Calculated properties

## In2S3 (R-3m), +1.5% biaxial strain in the (0001) plane
LDA results
calculated smallest direct gap: 0.790 eV
measured: unstrained In2S3 (β, I41/amd): smallest direct gap 2.03 eV (300 K, optical)